Tl2HgBr4 [C2/m], (001) surface, 7.4 Å film
functional: LDA
remark: doubtful: it includes the strain energy of another functional's geometry
specific surface energy: 0.1 J m⁻²

(110)-oriented MgYPdAu surface [#216], thickness t = 4.8 Å
functional: PET-OMAD-S (machine-learned potential)
specific surface energy: 0.9 J m⁻²

(010)-oriented Pd₅NiGeSi₂ surface [#38], thickness t = 16.9 Å
functional: HSE03
remark: doubtful: it includes the strain energy of another functional's geometry
specific surface energy: 1.4 J m⁻²

Hg2SSe [I-42d], (110) surface, 12.7 Å film
functional: r2SCAN
specific surface energy: 0.2 J m⁻²

(112̄0)-oriented ordered MgSe₀.₂₅Te₀.₇₅ surface [#160], thickness t = 11.2 Å
functional: HSE06
specific surface energy: 0.3 J m⁻²

(112̄0)-oriented ordered In₁.₅Al₀.₅O₃ surface [#187], thickness t = 3.4 Å
functional: PBEsol
specific surface energy: 0.9 J m⁻²

(110)-oriented ordered W₀.₅Mo₀.₅Al surface [#99], thickness t = 9.1 Å
functional: HSE03+SOC
remark: doubtful: it includes the strain energy of another functional's geometry
specific surface energy: 2.1 J m⁻²

LaAsP [P21/c], (001) surface, 10.1 Å film
functional: HSE06
remark: doubtful: it includes the strain energy of another functional's geometry
specific surface energy: 1.0 J m⁻²

(110)-oriented Au₅Cu₃ surface [#123], thickness t = 6.0 Å
functional: r2SCAN
specific surface energy: 1.2 J m⁻²

(101)-oriented Nb₄AlB surface [#124], thickness t = 7.7 Å
functional: PBEsol
specific surface energy: 2.8 J m⁻²

(110)-oriented Ag₄Zn₅Al surface [#123], thickness t = 3.9 Å
functional: HISS
remark: doubtful: it includes the strain energy of another functional's geometry
specific surface energy: 0.9 J m⁻²

ScTiP [P4/nmm], (100) surface, 13.0 Å film
functional: HSE06
remark: doubtful: it includes the strain energy of another functional's geometry
specific surface energy: 1.9 J m⁻²

(112̄0)-oriented NbAu₂Ag surface [#160], thickness t = 4.4 Å
functional: r2SCAN
specific surface energy: 1.3 J m⁻²

(100)-oriented Al₃B₂As₅ surface [#119], thickness t = 7.4 Å
functional: PBEsol
specific surface energy: 0.8 J m⁻²

(112̄0)-oriented ordered Cd₀.₅Hg₀.₅O surface [#166], thickness t = 3.5 Å
functional: LDA
specific surface energy: 0.7 J m⁻²

(110)-oriented W₃GeSi₅ surface [#107], thickness t = 4.6 Å
functional: r2SCAN
specific surface energy: 2.2 J m⁻²

GeO₂ (germania) [#12], (001)-oriented surface, thickness t = 6.0 Å
functional: MACE-MPA-0 (machine-learned potential)
specific surface energy: 0.5 J m⁻²

(101̄0)-oriented AuCrTe₂ surface [#166], thickness t = 3.4 Å
functional: r2SCAN
specific surface energy: 0.5 J m⁻²

(010)-oriented Cd₃Se₂Te surface [#9], thickness t = 11.4 Å
functional: r2SCAN+rVV10
remark: doubtful: it includes the strain energy of another functional's geometry
specific surface energy: 0.4 J m⁻²

(010)-oriented Rh₅Sn surface [#65], thickness t = 11.6 Å
functional: N12
remark: doubtful: it includes the strain energy of another functional's geometry
specific surface energy: 2.6 J m⁻²

(110)-oriented LaZnAl surface [#12], thickness t = 7.9 Å
functional: MACE-MPA-0 (machine-learned potential)
specific surface energy: 1.1 J m⁻²

(112̄0)-oriented Co₃AgCu₂ surface [#156], thickness t = 6.4 Å
functional: optB88-vdW
remark: doubtful: it includes the strain energy of another functional's geometry
specific surface energy: 2.0 J m⁻²

RbLi2YCl6 [R-3], (11-20) surface, 6.5 Å film
functional: r2SCAN+rVV10
specific surface energy: 0.3 J m⁻²

In3Se2S2 [C2/m], (010) surface, 5.8 Å film
functional: PET-OMat-S (machine-learned potential)
specific surface energy: 0.3 J m⁻²

La2Fe3 [P-3m1], (10-10) surface, 3.5 Å film
functional: PBEsol
specific surface energy: 1.5 J m⁻²

CdGeN₂ (cadmium germanium nitride) [#33], (010)-oriented surface, thickness t = 10.3 Å
functional: r2SCAN+SOC
remark: doubtful: it includes the strain energy of another functional's geometry
specific surface energy: 1.6 J m⁻²

(112̄0)-oriented Ba₂Pt surface [#166], thickness t = 9.0 Å
functional: SevenNet-l3i5 (machine-learned potential)
specific surface energy: 0.3 J m⁻²

CaZrO₃ (calcium zirconate) [#161], (112̄0)-oriented surface, thickness t = 11.3 Å
functional: WC
remark: doubtful: it includes the strain energy of another functional's geometry
specific surface energy: 1.3 J m⁻²

(110)-oriented Zr₅C₂N₃ surface [#139], thickness t = 6.9 Å
functional: LDA
remark: doubtful: it includes the strain energy of another functional's geometry
specific surface energy: 1.9 J m⁻²

(100)-oriented VRuNiGa surface [#119], thickness t = 7.6 Å
functional: LDA
remark: doubtful: it includes the strain energy of another functional's geometry
specific surface energy: 2.7 J m⁻²

Ni₂Si (dinickel silicide) [#225], (111)-oriented surface, thickness t = 15.2 Å
functional: r2SCAN+rVV10
remark: doubtful: it includes the strain energy of another functional's geometry
specific surface energy: 1.8 J m⁻²

(110)-oriented ZrNi₅Al₄ surface [#123], thickness t = 4.1 Å
functional: r2SCAN
specific surface energy: 1.7 J m⁻²